| compound | case | method | remark | As–H separation at charge state +1 [Å] | harmonic As-H stretching-mode wavenumber (q = +1) [cm^-1] | anharmonic As–H stretching frequency, charge state +1 [cm^-1] | harmonic As–D stretching frequency, charge state +1 [cm^-1] | anharmonic As-D stretch wavenumber at charge state +1 [cm^-1] |
|---|---|---|---|---|---|---|---|---|
| As on Ga's site with added H near the interface of Al2O3 on cation-terminated In0.5Ga0.5As(001) | 9.3 Å into the In0.5Ga0.5As from interface 2, the lower cation-terminated (001) face of In0.5Ga0.5As against Al2O3 | DFT (r2SCAN) | one site in one model; the passivant doesn't stay bonded at the defect; this method missed its lab check | 1.520 | 1991 | 1861 | 1418 | 1350 |